Task: estimate the binary-encounter-Bethe (BEB) theory on G0W0 levels//ωB97X-D3(BJ) result for gaseous Hf(MeCp)(NMe2)3 (name: tris(dimethylamido)(methylcyclopentadienyl)hafnium) (remark: not checked against measurements).
Answer: Maxwellian EII rate coefficient at kT_e = 2 eV 2.3e-15 m³/s, Maxwellian EII rate coefficient at kT_e = 3 eV 1.4e-14 m³/s, Maxwellian EII rate coefficient at kT_e = 5 eV 7.5e-14 m³/s and Maxwellian EII rate coefficient at kT_e = 10 eV 3.5e-13 m³/s

Task: estimate the binary-encounter-Bethe (BEB) theory on G0W0 levels//ωB97X-D3(BJ) result for gaseous Mn(OAc)2 (name: bis(acetato)manganese) (remark: not checked against measurements).
Answer: Maxwellian EII rate coefficient at kT_e = 2 eV 2.4e-16 m³/s, Maxwellian EII rate coefficient at kT_e = 3 eV 2.4e-15 m³/s, Maxwellian EII rate coefficient at kT_e = 5 eV 1.8e-14 m³/s and Maxwellian EII rate coefficient at kT_e = 10 eV 1.1e-13 m³/s

Q: What does binary-encounter-Bethe (BEB) theory on G0W0 levels//ωB97X-D3(BJ) give for gaseous AlCl3(py) (name: trichloro(pyridine)aluminium) (remark: not checked against measurements)?
A: The Maxwellian EII rate coefficient at kT_e = 2 eV is 5.1e-16 m³/s, the Maxwellian EII rate coefficient at kT_e = 3 eV is 4.8e-15 m³/s, the Maxwellian EII rate coefficient at kT_e = 5 eV is 3.3e-14 m³/s and the Maxwellian EII rate coefficient at kT_e = 10 eV is 1.8e-13 m³/s.

Task: estimate the binary-encounter-Bethe (BEB) theory on G0W0 levels//ωB97X-D3(BJ) result for gaseous TaH5 (name: tantalum pentahydride) (remark: not checked against measurements).
Answer: Maxwellian EII rate coefficient at kT_e = 2 eV 2.2e-16 m³/s, Maxwellian EII rate coefficient at kT_e = 3 eV 2e-15 m³/s, Maxwellian EII rate coefficient at kT_e = 5 eV 1.3e-14 m³/s and Maxwellian EII rate coefficient at kT_e = 10 eV 6.4e-14 m³/s

Q: What does binary-encounter-Bethe (BEB) theory on G0W0 levels//ωB97X-D3(BJ) give for gaseous TeOF4 (name: tetrafluorooxotellurium) (remark: not checked against measurements)?
A: The Maxwellian EII rate coefficient at kT_e = 2 eV is 3e-17 m³/s, the Maxwellian EII rate coefficient at kT_e = 3 eV is 4.6e-16 m³/s, the Maxwellian EII rate coefficient at kT_e = 5 eV is 5e-15 m³/s and the Maxwellian EII rate coefficient at kT_e = 10 eV is 3.9e-14 m³/s.

Task: estimate the binary-encounter-Bethe (BEB) theory on G0W0 levels//ωB97X-D3(BJ) result for gaseous WFCl4 (name: tetrachlorofluorotungsten) (remark: not checked against measurements).
Answer: Maxwellian EII rate coefficient at kT_e = 2 eV 3.6e-16 m³/s, Maxwellian EII rate coefficient at kT_e = 3 eV 3.3e-15 m³/s, Maxwellian EII rate coefficient at kT_e = 5 eV 2.4e-14 m³/s and Maxwellian EII rate coefficient at kT_e = 10 eV 1.3e-13 m³/s

Q: What does binary-encounter-Bethe (BEB) theory on Hartree-Fock orbitals with an ωB97M-V threshold give for gaseous TePh2 (name: diphenyltellurium) (remark: not checked against measurements)?
A: The Maxwellian EII rate coefficient at kT_e = 2 eV is 1.8e-15 m³/s, the Maxwellian EII rate coefficient at kT_e = 3 eV is 1e-14 m³/s, the Maxwellian EII rate coefficient at kT_e = 5 eV is 5.3e-14 m³/s and the Maxwellian EII rate coefficient at kT_e = 10 eV is 2.3e-13 m³/s.

Task: estimate the binary-encounter-Bethe (BEB) theory on G0W0 levels//ωB97X-D3(BJ) result for gaseous Te(OH)(OtBu) (name: (tert-butoxo)(hydroxo)tellurium) (remark: not checked against measurements).
Answer: Maxwellian EII rate coefficient at kT_e = 2 eV 8e-16 m³/s, Maxwellian EII rate coefficient at kT_e = 3 eV 5.3e-15 m³/s, Maxwellian EII rate coefficient at kT_e = 5 eV 3e-14 m³/s and Maxwellian EII rate coefficient at kT_e = 10 eV 1.5e-13 m³/s

Q: What does binary-encounter-Bethe (BEB) theory on G0W0 levels//ωB97X-D3(BJ) give for gaseous IrO2H (name: hydridodioxoiridium) (remark: not checked against measurements)?
A: The Maxwellian EII rate coefficient at kT_e = 2 eV is 1.2e-16 m³/s, the Maxwellian EII rate coefficient at kT_e = 3 eV is 1.2e-15 m³/s, the Maxwellian EII rate coefficient at kT_e = 5 eV is 8.9e-15 m³/s and the Maxwellian EII rate coefficient at kT_e = 10 eV is 5.2e-14 m³/s.

Q: What does binary-encounter-Bethe (BEB) theory on G0W0 levels//ωB97X-D3(BJ) give for gaseous Ag(CO) (name: carbonylsilver) (remark: not checked against measurements)?
A: The Maxwellian EII rate coefficient at kT_e = 2 eV is 8.6e-16 m³/s, the Maxwellian EII rate coefficient at kT_e = 3 eV is 4.1e-15 m³/s, the Maxwellian EII rate coefficient at kT_e = 5 eV is 1.8e-14 m³/s and the Maxwellian EII rate coefficient at kT_e = 10 eV is 7.3e-14 m³/s.

Q: What does binary-encounter-Bethe (BEB) theory on G0W0 levels//ωB97X-D3(BJ) give for gaseous Mo(MeCp) (name: (methylcyclopentadienyl)molybdenum) (remark: not checked against measurements)?
A: The Maxwellian EII rate coefficient at kT_e = 2 eV is 2.7e-15 m³/s, the Maxwellian EII rate coefficient at kT_e = 3 eV is 1.2e-14 m³/s, the Maxwellian EII rate coefficient at kT_e = 5 eV is 5.3e-14 m³/s and the Maxwellian EII rate coefficient at kT_e = 10 eV is 2e-13 m³/s.

Task: estimate the binary-encounter-Bethe (BEB) theory on G0W0 levels//ωB97X-D3(BJ) result for gaseous TeH(NiPr2) (name: (diisopropylamido)hydridotellurium) (remark: not checked against measurements).
Answer: Maxwellian EII rate coefficient at kT_e = 2 eV 1.2e-15 m³/s, Maxwellian EII rate coefficient at kT_e = 3 eV 7.8e-15 m³/s, Maxwellian EII rate coefficient at kT_e = 5 eV 4.3e-14 m³/s and Maxwellian EII rate coefficient at kT_e = 10 eV 2e-13 m³/s

Q: What does binary-encounter-Bethe (BEB) theory on G0W0 levels//ωB97X-D3(BJ) give for gaseous Mg(NH2) (name: amidomagnesium) (remark: not checked against measurements)?
A: The Maxwellian EII rate coefficient at kT_e = 2 eV is 9.9e-16 m³/s, the Maxwellian EII rate coefficient at kT_e = 3 eV is 4.8e-15 m³/s, the Maxwellian EII rate coefficient at kT_e = 5 eV is 2e-14 m³/s and the Maxwellian EII rate coefficient at kT_e = 10 eV is 7e-14 m³/s.

Task: estimate the binary-encounter-Bethe (BEB) theory on G0W0 levels//ωB97X-D3(BJ) result for gaseous SnPhCl3 (name: trichloro(phenyl)tin) (remark: not checked against measurements).
Answer: Maxwellian EII rate coefficient at kT_e = 2 eV 5.9e-16 m³/s, Maxwellian EII rate coefficient at kT_e = 3 eV 5.3e-15 m³/s, Maxwellian EII rate coefficient at kT_e = 5 eV 3.6e-14 m³/s and Maxwellian EII rate coefficient at kT_e = 10 eV 1.9e-13 m³/s

Q: What does binary-encounter-Bethe (BEB) theory on G0W0 levels//ωB97X-D3(BJ) give for gaseous SnF4(thf) (name: tetrafluoro(tetrahydrofuran)tin) (remark: not checked against measurements)?
A: The Maxwellian EII rate coefficient at kT_e = 2 eV is 1e-16 m³/s, the Maxwellian EII rate coefficient at kT_e = 3 eV is 1.4e-15 m³/s, the Maxwellian EII rate coefficient at kT_e = 5 eV is 1.4e-14 m³/s and the Maxwellian EII rate coefficient at kT_e = 10 eV is 9.6e-14 m³/s.

Q: What does binary-encounter-Bethe (BEB) theory on G0W0 levels//ωB97X-D3(BJ) give for gaseous RuF2(CO)2 (name: dicarbonyldifluororuthenium) (remark: not checked against measurements; a ground state's spin is unsure)?
A: The Maxwellian EII rate coefficient at kT_e = 2 eV is 1.6e-16 m³/s, the Maxwellian EII rate coefficient at kT_e = 3 eV is 1.5e-15 m³/s, the Maxwellian EII rate coefficient at kT_e = 5 eV is 1.2e-14 m³/s and the Maxwellian EII rate coefficient at kT_e = 10 eV is 7.2e-14 m³/s.

Q: What does binary-encounter-Bethe (BEB) theory on G0W0 levels//ωB97X-D3(BJ) give for gaseous TaCl3(NH2) (name: amidotrichlorotantalum) (remark: not checked against measurements)?
A: The Maxwellian EII rate coefficient at kT_e = 2 eV is 6.6e-16 m³/s, the Maxwellian EII rate coefficient at kT_e = 3 eV is 4.6e-15 m³/s, the Maxwellian EII rate coefficient at kT_e = 5 eV is 2.7e-14 m³/s and the Maxwellian EII rate coefficient at kT_e = 10 eV is 1.3e-13 m³/s.

Task: estimate the binary-encounter-Bethe (BEB) theory on G0W0 levels//ωB97X-D3(BJ) result for gaseous SiH3Et (name: ethylsilane) (remark: not checked against measurements).
Answer: Maxwellian EII rate coefficient at kT_e = 2 eV 1.7e-16 m³/s, Maxwellian EII rate coefficient at kT_e = 3 eV 1.7e-15 m³/s, Maxwellian EII rate coefficient at kT_e = 5 eV 1.3e-14 m³/s and Maxwellian EII rate coefficient at kT_e = 10 eV 7.4e-14 m³/s

Task: estimate the binary-encounter-Bethe (BEB) theory on G0W0 levels//ωB97X-D3(BJ) result for gaseous CaF2 (name: calcium difluoride) (remark: not checked against measurements).
Answer: Maxwellian EII rate coefficient at kT_e = 2 eV 6.7e-17 m³/s, Maxwellian EII rate coefficient at kT_e = 3 eV 7.4e-16 m³/s, Maxwellian EII rate coefficient at kT_e = 5 eV 5.8e-15 m³/s and Maxwellian EII rate coefficient at kT_e = 10 eV 3.3e-14 m³/s

Q: What does binary-encounter-Bethe (BEB) theory on G0W0 levels//ωB97X-D3(BJ) give for gaseous In(NCO) (name: (isocyanato)indium) (remark: not checked against measurements)?
A: The Maxwellian EII rate coefficient at kT_e = 2 eV is 2.7e-16 m³/s, the Maxwellian EII rate coefficient at kT_e = 3 eV is 2.1e-15 m³/s, the Maxwellian EII rate coefficient at kT_e = 5 eV is 1.2e-14 m³/s and the Maxwellian EII rate coefficient at kT_e = 10 eV is 6.2e-14 m³/s.

Q: What does binary-encounter-Bethe (BEB) theory on G0W0 levels//ωB97X-D3(BJ) give for gaseous ReO2F2 (name: difluorodioxorhenium) (remark: not checked against measurements)?
A: The Maxwellian EII rate coefficient at kT_e = 2 eV is 6.6e-17 m³/s, the Maxwellian EII rate coefficient at kT_e = 3 eV is 7.5e-16 m³/s, the Maxwellian EII rate coefficient at kT_e = 5 eV is 6.8e-15 m³/s and the Maxwellian EII rate coefficient at kT_e = 10 eV is 4.6e-14 m³/s.

Task: estimate the binary-encounter-Bethe (BEB) theory on G0W0 levels//ωB97X-D3(BJ) result for gaseous La(NMe2)3 (name: tris(dimethylamido)lanthanum) (remark: not checked against measurements).
Answer: Maxwellian EII rate coefficient at kT_e = 2 eV 2.1e-15 m³/s, Maxwellian EII rate coefficient at kT_e = 3 eV 1.2e-14 m³/s, Maxwellian EII rate coefficient at kT_e = 5 eV 5.9e-14 m³/s and Maxwellian EII rate coefficient at kT_e = 10 eV 2.6e-13 m³/s

Q: What does binary-encounter-Bethe (BEB) theory on G0W0 levels//ωB97X-D3(BJ) give for gaseous Rh(hfac)(C2H4)2 (name: bis(ethylene)(hexafluoroacetylacetonato)rhodium) (remark: not checked against measurements)?
A: The Maxwellian EII rate coefficient at kT_e = 2 eV is 9.2e-16 m³/s, the Maxwellian EII rate coefficient at kT_e = 3 eV is 6.6e-15 m³/s, the Maxwellian EII rate coefficient at kT_e = 5 eV is 4.1e-14 m³/s and the Maxwellian EII rate coefficient at kT_e = 10 eV is 2.2e-13 m³/s.

Task: estimate the binary-encounter-Bethe (BEB) theory on G0W0 levels//ωB97X-D3(BJ) result for gaseous Al(C5Me5)Me (name: methyl(pentamethylcyclopentadienyl)aluminium) (remark: not checked against measurements).
Answer: Maxwellian EII rate coefficient at kT_e = 2 eV 2.5e-15 m³/s, Maxwellian EII rate coefficient at kT_e = 3 eV 1.3e-14 m³/s, Maxwellian EII rate coefficient at kT_e = 5 eV 6e-14 m³/s and Maxwellian EII rate coefficient at kT_e = 10 eV 2.7e-13 m³/s